We ran DD-PBE0 on HSE06 geometries on P on Al's site in α-Al2O3 in R-3c (charge -3, spin 1/2, about C1 symmetry, nucleus: Al with 3 O at 1.79 Å, 2.31 Å from the atom with the most spin) (remark: this charge is never the stable one; the isotropic part lacks core polarization) and found that its isotropic ²⁷Al hyperfine coupling a is -25.4 MHz and its axial ²⁷Al hyperfine coupling b (A∥ = a + 2b) is -0.47 MHz.